First-principles data

According to harmonic transition-state theory on r²SCAN+rVV10//rev-vdW-DF2, the NH(a) → H(a) + N(a) dissociation step on the Rh(111) facet (remark: the same calculation in rev-vdW-DF2 missed its lab check on barriers; the slab's lower magnetic state isn't used) has a log10 k$_{fwd}$ (s⁻¹) at 200 °C of 2.2, a log10 k$_{fwd}$ (s⁻¹) at 300 °C of 4.2, a log10 k$_{fwd}$ (s⁻¹) at 400 °C of 5.6 and a log10(k$_{rev}$/s⁻¹) at 300 °C, per site at unit coverages of 3.0.
At the HSE06 level, nitrogen vacancy near the interface of (0001)-oriented GaN with Al$_{2}$O$_{3}$ (4.1 Å into the GaN from interface 1, the Ga face, (0001), of GaN against Al2O3, total charge +2, reaction: H in the N vacancy → the vacancy + H on a nearby anion) (remark: one path at one site in one model; not checked against measurements) shows an E$_{TS}$ − E$_{IS}$ of 2.32 eV.
At the r²SCAN+rVV10 level, an inhibitor layer of trichloro(propyl)silane (bound by Si(nPr)Cl3 + H* → SiC3H7Cl2* + HCl) on amorphous Al$_{2}$O$_{3}$ with 7.2×10¹⁴ OH/cm² (1.11 nm² periodic slab model) (remark: this method missed its lab check on layers' densities and losses; one patch of a glass that a learned potential made; the slab has a lower form) shows a differential reaction energy per molecule between coverages of 0 and 0.9 nm⁻² of -1.09 eV, a differential reaction energy per molecule between coverages of 0.9 and 1.8 nm⁻² of -1.05 eV, a differential reaction energy per molecule between coverages of 1.8 and 2.7 nm⁻² of -0.71 eV and a differential reaction energy per molecule between coverages of 2.7 and 3.6 nm⁻² of 0.13 eV.
At the r²SCAN+rVV10 level, initially bare wurtzite ZnO(10-10), after adsorbing 8.9 HBr per nm² (1.34 nm² cell) (remark: a rebuilt layer, which a real surface needn't reach; from a provisional projection) shows a mean ICOHP per H-O bond, added H with 1 O neighbors of -9.18 eV and an avg. H-O bond order from ICOBI, added H on 1 O of 0.74.
According to HSE06, v$_{Si}$-H$_{i}$ in 3C-silicon carbide [F$\bar{4}$3m] (3C polytype, charge -1, spin 1, about C3v symmetry, nucleus: Si with 4 C at 1.83 to 1.91 Å, 1.83 Å from the atom with the most spin, mean of 3 alike) has a ∫(ρ↑ − ρ↓) dV over the atom's Voronoi cell of 0.001 electrons, a s-orbital spin population in the atom's PAW sphere of -0.003 electrons, a l = 1 component of the spin population in the atom's PAW sphere of -0.006 electrons and a N$_{d}$↑ − N$_{d}$↓ in the atom's PAW sphere of 0.007 electrons.
According to transition-state theory on CCSD(T)//PBE0-D3(BJ), the gas-phase reaction Y(OiPr)3 + NH3 → Y(NH2)(OiPr)2 + iPrOH (remark: not checked against measurements; the saddle lies below the separated products; the reactants first form a complex; the barrier from the reactants' complex may be much higher) has a base-10 logarithm of the per-molecule reaction rate in s⁻¹ at 200 °C and p(co-reactant) = 100 Pa of -1.1, a base-10 logarithm of the per-molecule reaction rate in s⁻¹ at 300 °C and p(co-reactant) = 100 Pa of 0.6 and a base-10 logarithm of the per-molecule reaction rate in s⁻¹ at 400 °C and p(co-reactant) = 100 Pa of 1.7.
At the PBEsol ΔSCF on HSE06 geometries level, a Zn atom (bonded to 5 O at 1.97 to 2.30 Å; 6.1 Å into the amorphous InGaZn4O7 from the interface) in a stack of bilayer of a-HfO$_{2}$ on top of a-InGaZn$_{4}$O$_{7}$ (remark: atoms' shifts narrowly missed their lab check; one small model of the interface) shows a Zn 2p core-electron binding energy shift (ΔCEBE), with the a-InGaZn$_{4}$O$_{7}$ interior average set to zero of -0.44 eV, an initial-state contribution to the Zn 2p core-level shift relative to the mean line inside the amorphous InGaZn$_{4}$O$_{7}$ of -0.58 eV and a ΔBE(Zn 2p) from final-state screening (vs. a-InGaZn$_{4}$O$_{7}$ interior average) of 0.14 eV.
According to RPBE ΔSCF on r²SCAN+rVV10 geometries, an O atom (in OH; bonded to H, and to Ti of the surface; one of 2 alike) of reacted H2O2 (split into 2 × OH (on Ti)) on TiN(111) with a complete O monolayer at the would-be N positions and 1/3 ML of H bound to O (surface coverage 1.08 nm⁻²) (remark: not checked against measurements; an idealized termination; other products may be lower) has an O 1s core-level shift relative to O bonded to H and O in gas-phase H$_{2}$O$_{2}$ (adsorbate-free surface's work function added) of -5.85 eV.